First-principles data

The band of the Hf-N stretch of N bonded to two C and Hf (mixed with the rock of CH3 bonded to C; one mode per cell) at the reacting site before the step O-Hf(NEtMe)(OH)2* + H2O → O-Hf(OH)3* + HNEtMe (earlier: Hf(NEtMe)4 binds at O-H and loses NEtMe as HNEtMe, then H2O replaces the grafted group's NEtMe with OH, releasing HNEtMe (twice)) on low-cristobalite SiO<sub>2</sub>(101) (single-silanol coverage: 4.9 nm⁻²) (1.6 nm² surface cell) was studied in rev-vdW-DF2, where its mean bond length ⟨r⟩ of the stretching bonds equals 2.016 Å.